{"compound": "Nb3Ir", "space_group": "Pm-3n", "method": "vdW-DF2", "electronic density of states near the Fermi level (within about 0.2 eV) [states/eV per atom]": 0.734}
{"compound": "RuAuCu₄", "space_group": "Pmmm, orthorhombic", "method": "GGA-PBEsol", "electronic density of states near the Fermi level (within about 0.2 eV) [states/eV per atom]": 0.647}
{"compound": "Ni₂In₃", "space_group": "P3̄m1, trigonal", "method": "HSE", "electronic density of states near the Fermi level (within about 0.2 eV) [states/eV per atom]": 0.260}
{"compound": "Ti₆AgAu", "space_group": "Pm3̄, cubic", "method": "LDA", "electronic density of states near the Fermi level (within about 0.2 eV) [states/eV per atom]": 1.135}
{"compound": "Nb4CrOsB4", "space_group": "P4/m", "method": "GGA-PBEsol", "electronic density of states near the Fermi level (within about 0.2 eV) [states/eV per atom]": 0.490, "G_VRH [GPa]": 181.7, "E_VRH [GPa]": 451.7, "single-crystal elastic constant C11 [GPa]": 534.8, "single-crystal elastic constant C12 [GPa]": 141.2, "single-crystal elastic constant C13 [GPa]": 217.8}
{"compound": "Ca₂Au₄GaGe₃", "space_group": "P4̄m2, tetragonal", "method": "MS-B86bl", "electronic density of states near the Fermi level (within about 0.2 eV) [states/eV per atom]": 0.390}
{"compound": "AlBPSb", "space_group": "Pm, monoclinic", "system": "(001) biaxial strain, ε = -3%", "method": "LDA", "electronic density of states near the Fermi level (within about 0.2 eV) [states/eV per atom]": 0.183}
{"compound": "ZrCo3Ge2Si2", "space_group": "Pm", "method": "LDA", "electronic density of states near the Fermi level (within about 0.2 eV) [states/eV per atom]": 0.682}
{"compound": "Ti2BN", "space_group": "Cmcm", "method": "AM05", "electronic density of states near the Fermi level (within about 0.2 eV) [states/eV per atom]": 0.364}
{"compound": "La2InO2", "space_group": "I4/mmm", "system": "on the lattice of La2BiO2", "method": "v2-sregTM", "electronic density of states near the Fermi level (within about 0.2 eV) [states/eV per atom]": 0.993}
{"compound": "AlSe2", "space_group": "P-3m1", "method": "rev-vdW-DF2", "electronic density of states near the Fermi level (within about 0.2 eV) [states/eV per atom]": 0.655, "average band velocity magnitude at EF [10⁵ m/s]": 5.356, "relative total energy (P1 phase taken as zero) [meV/atom]": 60.07}
{"compound": "Sc₄CoCu₃", "space_group": "P4/mmm, tetragonal", "method": "AM05", "electronic density of states near the Fermi level (within about 0.2 eV) [states/eV per atom]": 0.800, "spin polarisation in the vicinity of the Fermi level [%]": -2.77, "maximum local spin moment [μ_B]": 0.236}